DFT results

PbSiC2 [P3m1]; GW (G0W0@PBE); computed smallest direct gap: 0.936 eV
PbZnNCl [P3m1], +1.5% biaxial strain in the (0001) plane; HSE06@PBE; computed smallest direct gap: 2.693 eV
ScIn2AlO6 [R3]; vdW-DF2; computed smallest direct gap: 3.132 eV
NaRbO$_{8}$I$_{2}$ [R3m]; optB86b-vdW; computed smallest direct gap: 2.341 eV
RbClF2 [R-3m]; PBE0@PBE; computed smallest direct gap: 6.317 eV
Al$_{2}$Sc$_{3}$N$_{5}$ [R$\bar{3}$m]; SCAN; computed smallest direct gap: 1.952 eV
MoTiS$_{4}$ [P$\bar{6}$m2]; GFN1-xTB (tight binding) (remark: doubtful: it relaxed to a cell whose proportions differ from the given one's by over 8%); computed smallest direct gap: 0.422 eV
LiNbO2 [P63/mmc]; HSEsol; computed smallest direct gap: 2.394 eV